Simulation summary

GaIrY2 (space group P4/mmm), N(i)^0, 32-atom host supercell, chemical potentials taken from the elemental phases
functional: TM
remark: doubtful: it includes the strain energy of another functional's geometry
defect formation energy: -1.7 eV

Sn2Y2La2O (space group I4/mmm), V(O)^0, 35-atom host supercell, chemical potentials taken from the elemental phases
functional: SevenNet-l3i5 (machine-learned potential)
defect formation energy: 5.8 eV

NiZr4Si4 (space group C2/m), V(Si)^0 (10-fold site), 27-atom host supercell, chemical potentials taken from the elemental phases
functional: r2SCAN meta-GGA
defect formation energy: 3.3 eV

InRh3Mg2 (space group Cmmm), Mg(Rh)^0 (next to 2 In and 6 Mg), 54-atom host supercell, chemical potentials taken from the elemental phases
functional: HSE06 hybrid DFT
remark: doubtful: it includes the strain energy of another functional's geometry
defect formation energy: 0.3 eV

Sn3ZnPt4Ca2 (space group P-4m2), V(Pt)^0 (site 2 of 3), 30-atom host supercell, chemical potentials taken from the elemental phases
functional: r2SCAN+SOC
remark: doubtful: it includes the strain energy of another functional's geometry
defect formation energy: 0.6 eV

Cd3B2O6 (space group P-1), neutral O vacancy (site 3 of 6), 44-atom cell, from the pure elements
functional: GGA-PBEsol
defect formation energy: 4.8 eV

calcium metatantalate (space group C2/m), V(Ca)^0, 36-atom host supercell, chemical potentials taken from the elemental phases
functional: r2SCAN meta-GGA
defect formation energy: 12.0 eV

AlZr5Sb3 (space group P6_3/mcm), V(Al)^0, 36-atom host supercell, chemical potentials taken from the elemental phases
functional: HSE06 hybrid DFT
remark: doubtful: it includes the strain energy of another functional's geometry
defect formation energy: 1.4 eV